Simulation summary

SrGa2PtO6 (R-3) was studied in BEEF-vdW, where its formation energy equals -1.76 eV per atom. LaNiO3 (R-3c) (+3% biaxial strain in the (0001) plane) was studied in PBEsol, where its N(E) within ~0.2 eV of EF equals 0.436 states/eV per atom, its E(ε) − E(0) equals 17.20 meV/atom and its average of the two in-plane principal stresses (tension taken as positive) equals 8.369 GPa.